## bare Co(0001) slab, surface Co atom (bonded to 9 Co, and to 2 C and Mo of the adsorbate; 0.1 Å above the adsorbate-free surface's top heavy atom) beside reacted Mo(CO)6 (split into C5MoO5 (on Co) and CO (on Co)), θ = 1.19 nm⁻²
RPBE ΔSCF on r2SCAN+rVV10 geometries results
remark: its lab check passed, but had no case like this; other products may be lower; about the mean of a spin-split line
core-level Co 2p3/2 binding-energy shift (relative to the substrate's own line): -0.07 eV